Simulation summary

According to HSE06, CrSe$_{3}$ (#11) has a theoretical minimum direct energy gap of 0.59 eV.
At the HSE06 level, C$_{6}$H$_{10}$CdN$_{4}$O$_{8}$S$_{2}$ (#14) shows a theoretical minimum direct energy gap of 5.98 eV and a theoretical E$_{g}$^SOC of 5.97 eV.
According to r2SCAN, Cs$_{2}$Nb$_{3}$O$_{5}$F$_{7}$ (#15) has a theoretical minimum direct energy gap of 3.71 eV.
At the HSE06 level, Ca$_{2}$TiWO$_{6}$ (#2) shows a theoretical minimum direct energy gap of 0.69 eV.